Computed values

Measurements on SiO2 (P3221) find a band gap of 9.0 eV (quartz, approximate). α-quartz SiO₂ was studied in r²SCAN+D3(BJ), where its calculated band gap equals 6.46 eV.

A Hg_Al center in rhombohedral MgInAlO₄ in R3m (1 in every 4 substituted) was studied in GGA-PBEsol, where its lattice constant a equals 3.355 Å, its mean distance from the doped site to its 5 nearest neighbours equals 2.145 Å and its change in volume per atom equals 4.347 %.